Calculated properties

Task: estimate the PBE0-D3(BJ)/SMD//B3LYP-D4 result for Ti–O bond cleavage in Ti(OH)F2-OTi(OH)3 (a cluster model of TiO2) by HF together with H3O⁺ in aqueous solution (3 further explicit waters, etchant at 1 mol/L, its parts already together, a path on which the metal first binds the new group) (remark: this method missed its lab check; the change with temperature is unreliable; the metal has fewer neighbors than in many solids, so may react far more easily than its film; the metal may hold too few waters; ωB97M-V's barriers on metals are below measured ones; forms with a further bridge, which can be much lower, were left out).
Answer: log10 of the Eyring rate per bond in s⁻¹ (80 °C, 1 mol/L of preassociated etchant) 4.9